compound & symmetry & case & functional & remark & result \\
\hline
CdHg3ZnTe5 & Cm, No. 8 & - & DFT (r2SCAN) & - & lattice constant a 7.935 angstrom; unit-cell edge length b 4.582 angstrom; unit-cell parameter c 18.92 angstrom \\
Sr2Zr3O8 & C2/m, No. 12 & (110) face, 11.2 Å thin film & r2SCAN+D3(BJ) & - & surface energy 1.22 J m-2 \\
RbCdSbCl6 & P312, No. 149 & - & DFT (r2SCAN) & - & formation energy per atom -1.40 eV atom⁻¹ \\
Ruddlesden–Popper potassium tetrafluoronickelate(II) & - & (001) face, 19.4 Å thin film & sX-LDA & not the ground state & total magnetic moment per atom 0.29 μ_B/atom \\